First-principles data

the gas-phase reaction WF3Cl3 → WF2Cl3 + F was studied in ωB97M-V//PBE0-D3(BJ), where its bond dissociation enthalpy at 298 K equals 379.1 kJ mol⁻¹, its Gibbs free energy change of the reaction at 298 K and 1 bar equals 335 kJ mol⁻¹, its Gibbs free energy change of the reaction at 500 K and 1 bar equals 305 kJ mol⁻¹ and its Gibbs free energy change of the reaction at 700 K and 1 bar equals 276 kJ mol⁻¹. Within transition-state theory on rev-vdW-DF2//r2SCAN+rVV10, the reaction HfCl4 → HfCl3* + Cl* at a full inhibitor layer of N,N-dimethylaniline (bound by PhNMe2 → C8H10N* + ½ H2; 2.0 per nm²) on W(110) (clean surface) (1.48 nm² cell, gas at 10 Pa) (remark: not checked against measurements; the product can fall back, so it assumes a further step that takes 1 s; with estimated vibrations) is found to have a log10 of the net turnover frequency in s⁻¹ at 150 °C, neglecting competing reactions of -6.1, a log10 of the net turnover frequency in s⁻¹ at 250 °C, neglecting competing reactions of -7.6 and a log10 of the net turnover frequency in s⁻¹ at 350 °C, neglecting competing reactions of -8.6. Within transition-state theory on optB88-vdW//r2SCAN+rVV10, the reaction Ru(tmm)(CO)3 → Ru(tmm)(CO)2* + CO* (Ru(tmm)(CO)3 = tricarbonyl(trimethylenemethane)ruthenium) at a full inhibitor layer of butanethiol (bound by BuSH → C4H9S* + ½ H2; 5.7 per nm²) on Ru(0001) (clean surface) (1.57 nm² cell, gas at 10 Pa) (remark: not checked against measurements; from a constrained structure, not a true saddle; the final products' energy is unknown; the inhibitors move aside, over an unknown barrier; the top may be a constrained point on the way into the layer; with estimated vibrations) is found to have a log10 of the net turnover frequency in s⁻¹ at 150 °C, neglecting competing reactions of -53.0, a log10 of the net turnover frequency in s⁻¹ at 250 °C, neglecting competing reactions of -43.1 and a log10 of the net turnover frequency in s⁻¹ at 350 °C, neglecting competing reactions of -36.3. the initially bare GaN(10-10) surface at HF coverage of 1.0 nm⁻² (0.99 nm² cell) was studied in r2SCAN+rVV10, where its mean net atomic charge (Bader) before modification, surface N that gains 1 added H neighbours equals -1.59 e, its average Bader charge on surface N atoms with 1 added H, after surface modification equals -1.49 e, its mean N–Ga back-bond length before modification, for back bonds that stay intact, surface N bonded to 1 of the added H equals 1.858 Å and its mean bond distance from surface N carrying 1 added H to its back-bonded Ga neighbours, intact bonds, after modification equals 1.939 Å. Within r²SCAN, molybdenum-doped tetragonal ZrO2 (P42/nmc), 12.5% of cation sites occupied by Mo, with compensating vacancies on 6.25% of cation sites (stress-free, one quasi-random Zr26Mo4O64 cell) (remark: the same calculation in r2SCAN+rVV10 missed its lab check; the tetragonal cell is distorted, and is tetragonal only on average) is found to have an energy relative to the polar orthorhombic Pca2_1 phase of -3.1 meV per formula unit. Within r²SCAN, 3.0×10²¹ cm⁻³ Te-doped SiC (polytype 4H, P63mc, Si-site dopant fraction 6.25%) (periodic array of neutral dopants, site beside 4 C (quasi-cubic), at the undoped r2SCAN lattice, site symmetry m) (remark: not checked against measurements) is found to have a relative change in lattice parameter c on relaxing the cell of 1.610 %, a basal-plane strain upon cell relaxation of 0.926 %, a Δa/a per unit doping concentration of 3.82 Å³ and a calculated lattice-strain contribution to the doping-induced band gap change of -0.033 eV. Within r²SCAN, C interstitial at the asymmetric Σ23 (5 -14 3)/(-5 -13 6) grain boundary in bcc Mo (40.5° misorientation) (site ranked 3 of 82 from the most stable by a learned potential, 0.66 solute atoms per nm²) (remark: not checked against measurements) is found to have a ΔE_seg (reference: solute at its most stable site in bulk Mo, negative = favourable) of -2.31 eV. Within RPBE//r2SCAN+rVV10, the etch step *TiF2 + HF(g) → *TiF2-F + H (on 1 O) (HF splitting its H-F bond; once the site has reacted with 2 HF) on bare anatase TiO2(101) (1.16 nm² cell) (remark: not checked against measurements; a lower path may exist) is found to have an activation energy from the adsorbed state of 0.45 eV, an ETS − E_separated reactants of 0.24 eV and a reverse barrier of 0.33 eV.